First-principles data

amorphous InGaZnO$_4$ network, reaction Zn-O + NH3 → Zn-NH2 + H-O of one molecule with one Zn-O bond, one typical scissile bond of 1.97 Å, first coordination shell of the attacked Zn: 5 O, of the leaving O: 1 Zn, 3 In at 92°, 115° and 139° from the bond
functional: r2SCAN+rVV10
remark: a learned potential made the glass; the attacked bond doesn't fully break
calculated Γ-point band gap of the cell at the transition state: 1.16 eV
calculated E$_g$(Γ) of the product cell: 1.10 eV

H-terminated Ge(110) (one H per surface Ge atom), etch step (*Ge)(*GeH)GeBr2 + HBr(g) → (*Ge)GeBr3 + *GeH2 (HBr breaking the Ge-Ge chain bond; once the site has reacted with 1 HBr), supercell cross-section 1.36 nm²
functional: HSE06-D3(BJ)//r2SCAN+rVV10 with a ωB97M-V cluster correction
remark: not checked against measurements; other bonds change too
ΔE$_{rxn}$ from isolated reactants to product: 0.05 eV